Task: estimate the r²SCAN+rVV10 result for bilayer Ga2SeS.
Answer: normal stiffness Kn 45.4 GPa/nm, tangential stiffness 11.7 GPa/nm and interlayer distance between facing atomic planes 3.340 Å

Task: estimate the r²SCAN with HSE06 band edges result for an AuGa contact to ZnO (000-1) (remark: this method failed its lab check).
Answer: Schottky barrier Φn -0.02 eV and Schottky barrier Φp 2.52 eV

Q: What does r²SCAN+rVV10 give for Nb5Se4 (110) on BaAl2Te4 (100)?
A: The smallest cross-interface atomic separation is 2.97 Å and the potential step due to the interface dipole is -0.09 eV.

Task: estimate the r2SCAN result for crystalline Nb3ScN4 on amorphous Al2O3 with 2 O/nm² between them (remark: a learned potential made the glass; this method failed its lab check).
Answer: effective workfunction Φ_eff 4.629 eV